Calculated properties

With HSE, we obtain for a neutral Cu vacancy in a sheet of Cu2MoCl6 (36-atom cell) a calculated largest energy gap near the Fermi level of 0.639 eV, a calculated gap between the highest occupied and lowest unoccupied levels of 0.424 eV, a net spin magnetic moment per cell of 7 Bohr magnetons and a largest on-site spin moment of 1.631 Bohr magnetons.

With HSE, we obtain for a P atom occupying an As lattice site in hexagonal KZnAs (potassium zinc arsenide) [P-6m2] (1 in 12) a calculated largest energy gap near the Fermi level of 1.112 eV and a calculated gap between the highest occupied and lowest unoccupied levels of 1.112 eV.